Calculated properties

KRuIrSb₂ (space group P4/nmm) | r²SCAN | calculated band gap: 0.00 eV
Rb₂Ba(O₂)₂ (space group Ibam), start: r²SCAN | GW (G₀W₀@r²SCAN) | calculated band gap: 5.62 eV
SmPd₅Si (space group P4/mmm) | PBE (remark: 4f levels left out) | calculated band gap: 0.00 eV
SiBCP (space group R3m) | PBE | calculated band gap: 0.00 eV